Simulation summary

A free-standing 2D crystal of InGaCl6 was studied in PBEsol (remark: doubtful: the cell and its end members may not have kept one structure), where its mixing energy relative to isostructural InCl3 and GaCl3 sheets equals 4.355 meV per atom.